Crystal, Space group, Case, Theory, Remark, Result
α-Al2O3, #167, "Co_Al, charge +1, spin 1/2, about C3 symmetry, nucleus: Co with 6 O at 1.86 to 1.90 Å, part of the defect and with the most spin", hybrid DFT (HSE06), "transition-metal guests' couplings missed their lab check; the orbital term is left out, and may be large", isotropic hyperfine coupling constant of ⁵⁹Co -105 MHz; ⁵⁹Co dipolar hyperfine term A_dip (A∥ = A_iso + 2A_dip) 144 MHz
single-layer ZrS2 stacked on polar single-layer Al2Se3 with the α-In2Se3 structure, -, "(1×1) on (1×1), polar sheet strained to be commensurate, on flipping its out-of-plane polarisation from away to towards ZrS2", rev-vdW-DF2 with spin-orbit coupling, "not checked against measurements; rough, as the gap is nearly or fully closed", VBO change (ZrS2 edge minus polar-layer edge) -0.947 eV; ΔCBO (ZrS2 CBM − polar-layer CBM) -1.005 eV; Δ[⟨φ⟩(ZrS2 atoms) − ⟨φ⟩(polar-layer atoms)] 0.976 V
monoclinic P21/c ZrO2 co-doped with Ca (3.12%) and W (3.12%) on the cation sublattice, -, "stress-free, Zr30CaWO64 SQS supercell, one configuration", DFT (LDA), not checked against measurements, calculated bandgap energy (counting any defect levels) 2.44 eV
bilayer of WSiGeN4 (N-Ge-N-W-N-Si-N from the bottom) on WSiGeN4 (N-Si-N-W-N-Ge-N from the bottom) in AbBcBbA BaAcAaB stacking, -, "stacking listed bottom to top, anions in uppercase", optB86b-vdW, not checked against measurements, interlayer spacing d (between the facing atomic planes) 2.814 Å; interlayer C-mode frequency (rigid-layer approximation) 18.0 cm⁻¹; layer-breathing mode (LBM) frequency for rigid layers 27.0 cm⁻¹